Calculated properties

| compound | case | method | remark | result |
|---|---|---|---|---|
| clean monoclinic ZrO2(-111) slab | N atom (bonded to 2 C and Hf; one of 2 alike) of intact adsorbed Hf(NEtMe)4, coverage 0.75 per nm² | PBEsol ΔSCF on r²SCAN+rVV10 geometries | not checked against measurements | N 1s binding energy shift vs. N bound to 2 C and Hf in gaseous TEMAH -0.65 eV |
| rutile tin dioxide | pair made of an aluminum-for-tin substitution and a missing oxygen atom, charge +2, spin 1/2, about Cs symmetry, nucleus: O with 1 Al at 2.03 Å and 2 Sn at 2.24 to 2.26 Å, with the most spin | r²SCAN on HSE06 geometries | in a test radical the isotropic part was over 25% off the all-electron value | ¹⁷O hyperfine coupling (A_xx + A_yy + A_zz)/3 -90.3 MHz; anisotropic part b of the ¹⁷O hyperfine interaction (A∥ = a_iso + 2b) -110 MHz |
| rutile TiO2–SiO2 with (101) superlattice ordering | 1 and 3 cation planes in turn, stress-free, space group P21, the ideal rutile cell's axes | PBEsol | not checked against measurements | a-axis length 4.267 Å; b 4.286 Å; lattice parameter c 2.774 Å; volume per f.u. 25.36 Å3; max. cell-angle deviation from 90° 0.6 ° |
| the gas-phase reaction Al(CH3CH(CH3)O)(CH3)2 + cyclo[OSiH2OSiH2OSiH2] → Al(OSiH2OSiH2OSiH2OCH(CH3)2)(CH3)2 | second reactant: a molecular model of a siloxane ring of three Si; surface modeled: silica | ωB97M-V//ωB97X-D3(BJ) | - | κ_Eckart (highest TS, 100 °C) 1; κ_Eckart (highest TS, 200 °C) 1; κ_Eckart (highest TS, 300 °C) 1; κ_Eckart (highest TS, 400 °C) 1 |